PBE run on Hf2CO (R-3m), (10-10) surface, 5.6 Å film finished: work function = 4.11 eV
rev-vdW-DF2 run on trigonal ScGe2SbSe5 (#156) (remark: doubtful) finished: effective mass of electrons = 0.58 m_e
RPBE run on InGaAl6B4As12 (P1) finished: orientationally averaged effective hole mass (harmonic average) = 0.175 m_e
r2SCAN run on moganite (SiO2) (C2/c), (001) surface, 13.7 Å film finished: average nearest-neighbor distance = 1.586 Å, geometric slab thickness excluding atomic radii = 12.47 Å, separation of the closest pair of atoms = 1.528 Å